DFT results

| formula | case | theory | remark | result |
|---|---|---|---|---|
| MoO2Br2 on C2H5/Mo(110) at a precoverage of 3.6 C2H5/nm² | supercell area of 1.12 nm² | optB88-vdW//rev-vdW-DF2 | the same calculation in rev-vdW-DF2 missed its lab check on clean surfaces; the layer rearranges into a higher form than its reference, and a lower one may exist; it may split as it lands | change in adsorption energy relative to the clean surface (positive = weaker binding) 0.48 eV |
| low-cristobalite SiO2(101) carrying 4.9 single (Q³) SiOH groups per 100 Å² | reaction O-H* + AlMe2Cl → O-AlMe2* + HCl (first ligand exchange), cell area 1.63 nm² | r2SCAN+rVV10 | this method missed its lab check on barriers | transition-state energy above the adsorbed reactants 0.65 eV; energy of the transition state with respect to the infinitely separated reactants -0.81 eV; ΔE‡_rev (from an intermediate) 0.54 eV; overall activation energy (maximum energy increase from any state to any later state, including desorption) 0.68 eV |